Calculated properties

## Sn₂AgTeSe₃ [R3̄m, no. 166], neutral Te_{Sn} defect (next to 6 Se), 28-atom cell, μi = μi(pure element)
PBEsol results
formation energy: 1.23 eV

## Ti₂WO₆ [P3̄1m, no. 162]
r2SCAN results
formation energy: -2.82 eV/atom

## (101) Sn₄Cu surface [P4/nbm, no. 125], d_slab = 8.6 Å
optB86b-vdW results
work function: 4.18 eV

## stannite Cu2HgGeS4 [I-42m], Ca substituting for Hg, 1 in 4
PBEsol results
substitution energy: -3.29 eV

## TaWN2 [Cmc21], (010) surface, 8.7 Å film
r2SCAN results
work function: 4.58 eV

## (101̄0) ZnTi₆Te₂ surface [P6̄2m, no. 189], d_slab = 6.1 Å
HSE06 results
calculated band gap: 0.00 eV

## Pb₃SnRu₂ [Fmm2, no. 42]
BLYP results
formation energy: 0.29 eV/atom

## Sb2SeTe2 [P-1]
rev-vdW-DF2 results
formation energy: -0.17 eV/atom